Simulation summary

- AlBNP (C2/m, No. 12), on the lattice of GaBNP: r²SCAN+rVV10 mean nearest-neighbour (NN) spacing 1.652 Å, average nearest-neighbor distance at the 2-coordinate Al site 1.852 Å
- Sc2Sn (P4/nmm, No. 129): PET-MAD-S 1.6 (machine-learned potential) (remark: without LO-TO splitting) top zone-centre optical mode 250 1/cm